Simulation summary

Within r2SCAN, S on a lattice site in cubic diamond (C) (+1 charge state with 1 unpaired e⁻) is found to have a S self-force constant along the softest principal axis of 36.4 eV/Å², a middle eigenvalue of the on-site force-constant matrix of S of 50.4 eV/Å² and an on-site spring constant k_max of sulfur in the direction of greatest stiffness of 50.4 eV/Å².